compound; symmetry; system; functional; result; experiment
Sc7Pd2Te2; Imm2; -; PBEsol; "theoretical density 5.431 g/cm3; mean NN distance 2.752 Å; a 3.717 Å; b-axis lattice constant 14.44 Å; cell length c 8.918 Å; mean distance d_avg of the 7 nearest atoms from the Pd site 2.738 Å"; -
Ta2MoO8; Cmm2; -; r2SCAN; "theoretical density 6.380 g/cm3; mean NN distance 1.879 Å; a 3.792 Å; b-axis lattice constant 20.65 Å; cell length c 3.895 Å; mean distance d_avg of the 5 nearest atoms from the Ta site 1.950 Å"; -
PbSnO3; Pnma; at 6 GPa; r2SCAN; "theoretical density 9.514 g/cm3; mean NN distance 2.137 Å; minimum Pb–neighbor distance d_min 2.516 Å"; PbSnO3 (phase not stated) at ambient pressure: density = 8.1 g/cm³
Hf2CoIr2NiAl2; P-4m2; -; r2SCAN; "theoretical density 12.76 g/cm3; mean NN distance 2.677 Å; a 4.374 Å; cell length c 6.209 Å; mean distance d_avg of the 8 nearest atoms from the Co site 2.679 Å"; -